compound  space group  system  method  remark  highest optical phonon frequency at Γ [cm^-1]
tetragonal TiMo₅Ir₂  P4̄m2  -  MACE-MPA-0 (machine-learned potential)  without LO-TO splitting  226
tetragonal Be₄CdTe₅  I4̄m2  -  PET-OMAD-S (machine-learned potential)  without LO-TO splitting  517
orthorhombic NaMg₃ZnPAs₂  Pmm2  -  GGA-PBEsol  without LO-TO splitting  330
PbGe2Si2  Imm2  -  PET-OMAD-S (machine-learned potential)  without LO-TO splitting  436
cubic LaScGa₂  Fm3̄m  -  GGA-PBEsol  without LO-TO splitting  170
cubic MgHf₃As₄  Pm3̄m  -  MACE-MPA-0 (machine-learned potential)  without LO-TO splitting  247
IrRu  Pm-3m  -  MACE-MPA-0 (machine-learned potential)  without LO-TO splitting  116
tetragonal Rb₂AuBr  P4/mmm  -  r²SCAN  without LO-TO splitting  98
rhombohedral barium metaplumbate  R3m  -  GGA-PBEsol  doubtful; without LO-TO splitting  568
rhombohedral Ag₂CaPbBr₆  R3  on the lattice of Na2CaPbBr6  PET-OMAD-S (machine-learned potential)  without LO-TO splitting  160
orthorhombic YTeBr  Pmmn  -  HSE06+D3  without LO-TO splitting  200
monoclinic Hg₃TeS₂  C2  on the lattice of Cd3TeS2  r²SCAN  without LO-TO splitting  325